{"compound": "B3 Co7", "space_group": "P6_3mc", "system": "cobalt-site manganese (site 1 of 3), 1 out of 28", "method": "DFT-HSE06", "remark": "doubtful: the cell isn't fully relaxed", "substitutional energy [eV]": 0.16}
{"compound": "(100) Ho1 Mg1 Sn1 surface", "space_group": "I4/mmm", "system": "4.4 Å thick film", "method": "DFT-PBEsol", "remark": "doubtful", "density of states within about 0.2 eV of the Fermi energy [states/eV per atom]": 2.956}
{"compound": "Co1 Fe3 Ni6 Pt2", "space_group": "Pm", "method": "DFT-r2SCAN", "magnetic moment [Bohr magnetons per atom]": 1.31}
{"compound": "InGa5AlSb7", "space_group": "Cm", "system": "close pair", "method": "DFT-HSE06", "calculated largest Eg near the Fermi energy [eV]": 0.750, "calculated energy gap between occupied and unoccupied states [eV]": 0.750, "binding energy Eb of the defect pair (negative for attraction) [eV]": -0.019}
{"compound": "ordered Sb2S1.5Te1.5", "space_group": "P2/m", "method": "HSE06+D3(BJ)", "calculated bandgap energy [eV]": 0.00}
{"compound": "CaMgAl4", "space_group": "F-43m", "system": "Cd substituting for Al, 3.12% Cd", "method": "DFT-PBEsol", "density of states within about 0.4 eV of the Fermi energy [states/eV per atom]": 0.521}
{"compound": "Ge3 Mo2", "space_group": "C2/m", "system": "neutral germanium monovacancy (site 3 of 3), Mo-rich limit, 30-atom supercell", "method": "r2SCAN+D3(BJ)", "remark": "doubtful: it includes the strain energy of another functional's geometry", "formation energy [eV]": 2.90}
{"compound": "Ca2VIr3", "space_group": "P63/mmc", "method": "DFT-HSE06", "calculated bandgap energy [eV]": 0.00}
{"compound": "In4 Rh2 Sc3", "space_group": "P-6", "system": "indium-site cadmium (12-fold site), 1 out of 12", "method": "r2SCAN+SOC", "density of states within about 0.4 eV of the Fermi energy [states/eV per atom]": 0.515}
{"compound": "C1 N4 V2 W3", "space_group": "P3m1", "system": "neutral carbon monovacancy, 40-atom simulation cell, with respect to the elemental phases", "method": "r2SCAN+SOC", "formation energy [eV]": 2.56}
{"compound": "Cu1 Hf1 S3 Tl1", "space_group": "Cmcm", "system": "sulfur-site bromine (3-fold site), 1 out of 18", "method": "DFT-HSE06", "calculated energy gap between occupied and unoccupied states [eV]": 0.000}
{"compound": "C1 Si1 Ti3", "system": "(001)-oriented slab, thickness t ≈ 12 Å (ordered-cell indices), Hf substitution at the outermost Ti sites", "method": "DFT-r2SCAN", "E_vac − EF [eV]": 3.95}
{"compound": "Ga1 Hf1 N1 V1", "space_group": "P-3m1", "system": "neutral hafnium on the gallium site, 32-atom simulation cell", "method": "DFT-r2SCAN", "density of states within about 0.4 eV of the Fermi energy [states/eV per atom]": 0.509}
{"compound": "PdNiSn2", "space_group": "P-3m1", "system": "(10-10) surface, 3.5 Å film", "method": "SevenNet-0 (machine-learned potential)", "surface energy per unit area [J/m²]": 0.79}
{"compound": "Ru2RhCo3", "space_group": "P3m1", "system": "(11-20) surface, 6.6 Å film", "method": "DFT-r2SCAN", "density of states within about 0.2 eV of the Fermi energy [states/eV per atom]": 0.933, "near-EF spin polarization [%]": -23.54, "largest atomic spin magnetic moment [Bohr magnetons]": 2.165}
{"compound": "Mo4 Si5 Ti2", "space_group": "C2/c", "system": "silicon-site aluminum (next to 6 Mo, 3 Si and 1 Ti), 1 out of 20", "method": "BEEF-vdW", "density of states within about 0.4 eV of the Fermi energy [states/eV per atom]": 0.629}
{"compound": "(100) As1 Ca1 P1 Pd2 surface", "space_group": "I4mm", "system": "4.2 Å thick film", "method": "PET-OMat-S (machine-learned potential)", "surface energy per unit area [J/m²]": 0.74}
{"compound": "C2 Ca1 Cd1 O6", "space_group": "R-3", "system": "calcium-site lutetium, 1 out of 4", "method": "SCAN+rVV10", "calculated largest Eg near the Fermi energy [eV]": 3.688, "calculated energy gap between occupied and unoccupied states [eV]": 0.000}
{"compound": "(11-20) Cd1 In1 Sb1 Se1 surface", "space_group": "R3m", "system": "9.0 Å thick film", "method": "DFT-HSE06", "calculated direct gap Eg,dir [eV]": 1.733}
{"compound": "O3 Sr2 Zn1", "space_group": "C2/c", "method": "DFT-r2SCAN", "lattice constant a [Å]": 5.598, "b-axis lattice constant [Å]": 10.89, "lattice constant c [Å]": 11.91, "conventional unit-cell parameter β [degrees]": 93.99}
{"compound": "Sn2Si5", "space_group": "C2/m", "system": "B substituting for Si (site 2 of 5), 1 in 30", "method": "DFT-HSE06", "calculated largest Eg near the Fermi energy [eV]": 0.441, "calculated energy gap between occupied and unoccupied states [eV]": 0.000}
{"compound": "P1 Se1 Ti1", "system": "(001)-oriented slab, thickness t ≈ 12 Å (ordered-cell indices), S substitution at the outermost Se sites", "method": "SOGGA", "density of states within about 0.2 eV of the Fermi energy [states/eV per atom]": 0.461}
{"compound": "Zr2Pt2AlBi", "space_group": "I-42d", "method": "PET-OMat-S+D3(BJ) (machine-learned potential)", "shear modulus (VRH average) [GPa]": 64.36, "Young's modulus E in the Hill approximation [GPa]": 167.5, "C11 [GPa]": 218.8, "C12 [GPa]": 103.4, "C13 [GPa]": 100.6, "C33 [GPa]": 217.5}
{"compound": "Ir", "space_group": "I4/mmm", "system": "substitutional arsenic impurity, 1 out of 36", "method": "rev-vdW-DF2", "density of states within about 0.4 eV of the Fermi energy [states/eV per atom]": 0.978}